First-principles data

Crystal	System	Functional	Remark	Result
an isolated pair of neutral Ge and Sr atoms	lowest electronic state found, classical scattering by the repulsive part of the potential, Sr striking Ge at rest, by laboratory energy	scalar-relativistic r²SCAN	not checked against measurements	elastic stopping cross section at 221 eV 483 eV Å²; elastic stopping cross section at 662 eV 873 eV Å²; elastic stopping cross section at 2206 eV 1570 eV Å²; elastic stopping cross section at 6619 eV 2480 eV Å²
isolated neutral K–Cd diatomic system	lowest-energy electronic solution found, classical scattering integral over the repulsive part of the pair potential, Cd impact on K at rest, energy as E_lab	scalar-relativistic r²SCAN	not checked against measurements	elastic stopping cross section at 388 eV 641 eV Å²; elastic stopping cross section at 1163 eV 1140 eV Å²; elastic stopping cross section at 3875 eV 2030 eV Å²; elastic stopping cross section at 11625 eV 3010 eV Å²
isolated neutral C–Se diatomic system	lowest-energy electronic solution found, classical scattering integral over the repulsive part of the pair potential, C impact on Se at rest, energy as E_lab	scalar-relativistic r²SCAN	not checked against measurements	elastic stopping cross section at 115 eV 62.3 eV Å²; elastic stopping cross section at 346 eV 104 eV Å²; elastic stopping cross section at 1152 eV 157 eV Å²; elastic stopping cross section at 3456 eV 198 eV Å²
isolated neutral Na–Ag diatomic system	lowest-energy electronic solution found, classical scattering integral over the repulsive part of the pair potential, Ag impact on Na at rest, energy as E_lab	scalar-relativistic r²SCAN	not checked against measurements	elastic stopping cross section at 569 eV 580 eV Å²; elastic stopping cross section at 1708 eV 1020 eV Å²; elastic stopping cross section at 5692 eV 1680 eV Å²; elastic stopping cross section at 17076 eV 2380 eV Å²